According to harmonic transition-state theory on RPBE//rev-vdW-DF2, the reaction Mo(PhEt)2* + O* → Mo(cyclo[C(CHCH3)CHCHCHCHCH])(PhEt)* + OH* on Mo(111) (PhEt: ethylbenzene) has a log10 of the reverse rate constant in s⁻¹ at 300 °C, per site at unit coverages of -14.5. At the harmonic transition-state theory on optB88-vdW//rev-vdW-DF2 level, the reaction AlClI2* → AlClI* + I* on Al/Co-terminated CoAl(110) (remark: the same calculation in rev-vdW-DF2 missed its lab check on barriers; a bond is so stretched that an adsorbate may be little more than its pieces) shows a log10 of the reverse rate constant in s⁻¹ at 300 °C, per site at unit coverages of 7.3.